Simulation summary

Q: What does PBEsol give for hafnium germanate (Cmmm, no. 65)?
A: The elastic Debye temperature is 569.5 K.

As measured, unstrained GaAs (F-43m) has a Debye temperature of 362 K (273.2 K, calorimetric).
Task: estimate the PBEsol result for zinc-blende gallium monoarsenide (F-43m, no. 216) (under biaxial strain of +3% in the (001) plane).
Answer: elastic Debye temperature 324.5 K

Task: estimate the PET-OMAD-S (machine-learned potential) result for Sr2CaNBi (P4/mmm, no. 123).
Answer: elastic Debye temperature 294.6 K

Q: What does r2SCAN give for MoWGe (R3m, no. 160)?
A: The elastic Debye temperature is 263.9 K.

Task: estimate the PBEsol result for AlH3 (R-3c).
Answer: elastic Debye temperature 893.9 K

Q: What does PET-OMAD-S (machine-learned potential) give for Cu2ICl (P-4m2, no. 115)?
A: The elastic Debye temperature is 189.9 K.

Task: estimate the PBEsol result for Al2NP (P-4m2, no. 115).
Answer: elastic Debye temperature 625.7 K

In experiments on AlP (F-43m), the Debye temperature is 687 K (300 K).
Q: What does PBEsol give for 2H-aluminum monophosphide?
A: The elastic Debye temperature is 526.5 K.

Task: estimate the PBEsol result for HfWN2 (P-6m2).
Answer: elastic Debye temperature 556.1 K

As measured, AlN (P63mc) at ambient pressure has a Debye temperature of 1150 K (298 K).
Q: What does PBEsol give for wurtzite aluminium nitride (P6_3mc, no. 186) (at 3 GPa)?
A: The elastic Debye temperature is 915.6 K.

Task: estimate the PBEsol result for InGaAs2 (R-3m, no. 166).
Answer: elastic Debye temperature 233.2 K

Q: What does PBEsol give for Al4P3Sb (R3m, no. 160)?
A: The elastic Debye temperature is 416.2 K.